Simulation summary

| crystal | system | theory | remark | solution energy (taking up wurtzite BeO and giving off monoclinic HfO2) [eV per Be] |
|---|---|---|---|---|
| unsupported (001) nanosheet comprising 6 cationic layers of orthorhombic Pca21-HfO$_2$ | c polar, 52 Å² 1×2 cell, 2 × (OH⁻ on the P+ surface, H⁺ on the P− surface), 1 Be replacing Hf in the outermost cation layer at P−, 1 oxygen vacancy per cell | r²SCAN+rVV10 | not checked against measurements; includes a lasting rearrangement of the host | 0.092 |